## PtNi6 in R-3
DFT-LDA results
N(E) within ~0.4 eV of E_F: 1.625 states/eV per atom
electron spin polarization in an energy window around E_F: -51.23 %
highest spin magnetic moment among all atomic sites: 0.611 Bohr magnetons

## YCu₂Ga₂(100) surface in No. 129, 4.0 Å film
r2SCAN+SOC results
surface formation energy: 1.38 J/m²

## Co₃NiCu₃(010) surface in No. 44, 8.7 Å film
DFT (PBEsol) results
avg. NN distance r_NN: 2.417 angstrom
extent of the slab's atomic coordinates along the surface normal: 7.040 angstrom
minimum atomic pair distance r_min: 2.308 angstrom

## Ru2Rh3Co5 in P3m1, Fe substituting for Co (site 5 of 5), 20% Fe
DFT-LDA results
N(E) within ~0.4 eV of E_F: 1.282 states/eV per atom
electron spin polarization in an energy window around E_F: -0.92 %
net spin magnetic moment per cell: 5.988 Bohr magnetons
highest spin magnetic moment among all atomic sites: 1.543 Bohr magnetons